Q: What does r²SCAN+rVV10 give for ordered In0.6Ga0.4P0.8As0.2 in #44 (-1.5% isotropic strain within the (001) plane)?
A: The volume is 23 Å³ per atom.

Q: What does r²SCAN give for Mg2AgInSe4 in #121 (1 GPa)?
A: The volume is 27 Å³ per atom.

Task: estimate the vdW-DF2 result for ordered Sn0.5Ge0.5Se2 in #5 (remark: doubtful: it relaxed to a cell whose proportions differ from the given one's by over 8%).
Answer: volume 33 Å³ per atom

Task: estimate the BEEF-vdW result for Sr3SnS4 in #25 (6 GPa).
Answer: volume 25 Å³ per atom

Task: estimate the PBEsol result for BeHg6Te7 in R3m.
Answer: volume 33 Å³ per atom

Q: What does HISS give for VMnAl2 in #216 (-1% [110] uniaxial strain)?
A: The volume is 12 Å³ per atom.

Task: estimate the PET-OMat-S (machine-learned potential) result for ordered MnAl1.5In0.5 in #69.
Answer: volume 17 Å³ per atom

Task: estimate the HSE06 result for TiPt5 in #65.
Answer: volume 15 Å³ per atom